{"compound": "ZnCrZr2", "space_group": "P4/mmm", "method": "r2SCAN+rVV10", "calculated energy gap [eV]": 0.00}
{"compound": "Co2Mo", "system": "(001) film, thickness ≈ 8 Å, indexed as {0001} in the underlying hexagonal cell, Ru substituted for the outermost Co", "method": "HSE06", "calculated energy gap [eV]": 0.00}